formula	symmetry	case	method	result
NiCu4Si2S7	C2, No. 5	at 1.5 GPa	hybrid DFT (HSE06)	magnetic moment 0.14 Bohr magnetons per atom
Sn2Hg2ZnSe5	I-4m2	-	hybrid DFT (HSE06)	calculated lowest direct bandgap 0.902 eV
Zr2HfS4Se2	P-3m1, No. 164	-	TASK	onset of the high-absorption region (α ≥ 10/μm) 2.156 eV; R(589 nm) 32.91 %; index of refraction at 589 nm 3.651; k (589 nm) 0.371; index of refraction at 193 nm 2.442; k (193 nm) 1.710
Hf8Pt	I4/mmm	-	DFT (r2SCAN)	average volume per atom 20.9 Å³ per atom